Simulation summary

- SiH<sub>4</sub>* + F* → SiH<sub>3</sub>* + HF* on Si-terminated TaSi<sub>2</sub>(10-12) with a F precoverage of 15.7 per nm², surface cell area 1.53 nm²: r2SCAN+rVV10//rev-vdW-DF2 (remark: the same calculation in rev-vdW-DF2 missed its lab check on clean surfaces' barriers; the surface itself rearranges; the layer rearranges into a lower form than its reference; the layer has a lower arrangement that the search missed; the search may have missed a lower arrangement of the layer; may include a further rebuilding of the surface; a lower path, on which other bonds change too, may exist) reverse activation barrier from the separately adsorbed products 1.44 eV
- amorphous HfO<sub>2</sub> initially with 6.7 OH per nm², after 5.0 per nm² of the OH were replaced with F, recoil ejection of HfF from the surface, whole-group outward normal kick of HfF (shared ligands counted), surface bonds 5 Hf-O + 1 F-Hf, Hf depth 4.36 Å below the highest atom, 1.19 nm² cell at 0 K: r²SCAN (remark: a learned potential made the glass) mean length of its Hf-O bonds to the surface (before the kick) 2.11 Å, length of its F-Hf bond to the surface (before the kick) 2.38 Å, Hf-F bond length within the group (before the kick) 1.99 Å, total Bader charge of the group (before the kick) 1.91 e, Bader charge of the kicked Hf (before the kick) 2.64 e, mean Bader charge of the Hf bonded to it (before the kick) 2.67 e
- aluminium nitride, strontium at the aluminum position, total magnetic moment 3 μB for q = +2 and 2 μB for q = +1, metastable configuration at q = +1: HSE06 (remark: the spin is unsure; such values missed their lab check) relaxation energy (charge +2, from the geometry of charge +1) 0.69 eV, Huang Rhys factor (charge +2, from the geometry of charge +1) 16, effective phonon energy (charge +2, along the +2/+1 configuration coordinate) 36 meV, relaxation energy (charge +1, from the geometry of charge +2) 0.62 eV, Huang Rhys factor (charge +1, from the geometry of charge +2) 13, effective phonon energy (charge +1, along the +2/+1 configuration coordinate) 38 meV
- isolated Co adatom at the A step of stepped Zn(0001) (square microfacet): RPBE (remark: the same calculation in r2SCAN+rVV10 missed its lab check on barriers; the adatom is metastable, as it's lower once it enters or rearranges the surface) hopping barrier along the step's foot 0.008 eV
- La<sub>2</sub>Si<sub>2</sub>O<sub>7</sub> glass, reaction La-O + H2S → La-SH + H-O of one molecule with one La-O bond, at one representative 2.43 Å La–O bond, attacked La coordinated by 6 O, leaving O by 1 Si and 2 La at 116° and 136° to that bond: r2SCAN+rVV10 (remark: a learned potential made the glass; other bonds change too) zero-point correction to the energy of the molecule beside the bond before it reacts (relative to the free gas and the empty glass) 0.12 eV
- reactant complex of the gas-phase oxidative addition MoHCp(CO)2 + SiH2Cl2 → MoH(SiH2Cl)CpCl(CO)2, in the singlet electronic state: ωB97X-D3(BJ) entropy at 298 K and 1 bar relative to the separated reactants -187.5 J/(mol K), Mo-H distance (additional bond between the two reactants) 1.73 Å, Mo-H Mayer bond order (additional bond between the two reactants) 0.54, C-H distance (additional bond between the two reactants) 1.94 Å, C-H Mayer bond order (additional bond between the two reactants) 0.13, H-Si distance (additional bond between the two reactants) 1.82 Å
- zinc-blende GaAs (F-43m), Pd on Ga's site, net spin 2 μB at charge +1 and 3 μB at charge 0: r²SCAN (remark: the spin is unsure; from an extrapolated curve; such barriers missed their lab check, and real ones can be far lower) classical capture barrier from the configuration-coordinate curves (electron capture at charge +1) 1.89 eV, classical capture barrier from the configuration-coordinate curves (hole capture at charge 0) 0.00 eV
- bare (111)-oriented iridium surface, C atom (bonded to 3 H and C; one of 9 alike) of intact adsorbed Ta(NtBu)(NEt2)3, θ = 0.63 nm⁻²: r2SCAN+rVV10 shortest bond length C-H 1.08 Å, longest bond length C-H 1.09 Å, bond length C-C 1.52 Å, height above the adsorbate-free surface's top heavy atom 4.1 Å
- substitutional Si on the C site near the SiO<sub>2</sub>/4H-SiC(1-100) interface, 0.2 Å into the amorphous SiO2 from interface 2, at a site bonded to 1 O + 3 Si, Fermi level at the VBM of 4H-SiC, against Si and graphite: HSE06 (remark: one site in one model; not checked against measurements) formation energy (charge +2) -0.51 eV, formation energy (charge 0) 0.19 eV, formation energy (charge -1) 3.70 eV, formation energy (charge -2) 7.57 eV
- Sr+Zr co-substituted rocksalt AlN (cation-site fractions: 8.33% Sr, 8.33% Zr), relaxed lattice parameters and positions (zero stress), one Al<sub>40</sub>Sr<sub>4</sub>Zr<sub>4</sub>N<sub>48</sub> SQS, no configurational averaging: r2SCAN+rVV10 (remark: not checked against measurements) lattice constant a 4.246 Å
- reaction SiHCl3* → SiCl3* + H* on Si-terminated PtSi(011) (axes b < a < c) precovered with 3.8 CH3 per nm², surface cell area 1.58 nm²: harmonic transition-state theory on RPBE//rev-vdW-DF2 (remark: may be too fast, as any rise to the separated fragments isn't counted; the reactant is unbound in this method, so this means little) log10 of the forward rate constant in s⁻¹ (200 °C) 9.8, log10 of the forward rate constant in s⁻¹ (300 °C) 10.2, log10 of the forward rate constant in s⁻¹ (400 °C) 10.5
- a-InGaZnO<sub>4</sub> terminated by OH at an areal density of 6.9 nm⁻², band of the bend of OH bonded to Ga and Si (the higher in wavenumber of 2 such; one mode per cell) at the reacting site after the step O-SiH2(NHtBu)* + H2O → O-SiH2(OH)* + tBuNH2 (earlier: SiH2(NHtBu)2 binds at O-H and loses NHtBu as tBuNH2), cell area 1.2 nm²: rev-vdW-DF2 (remark: not checked against measurements; one small patch, and a learned potential made the glass; the product may have lower forms) infrared intensity (per cell, field normal to the surface) 24 km/mol